compound & system & functional & remark & initial-state Hf 4f7/2 binding-energy shift with respect to Hf bonded to 4 N in the gas-phase Hf(NMe2)4 molecule [eV] \\
\hline
bare hexagonal La$_{2}$O$_{3}$(0001) surface & Hf atom (bonded to 4 N, and to O of the surface) of intact adsorbed Hf(NMe2)4, at a coverage of 0.83/nm² & r2SCAN ΔSCF on r2SCAN+rVV10 geometries & not checked against measurements; less sure for a transition metal in a compound & 0.70 \\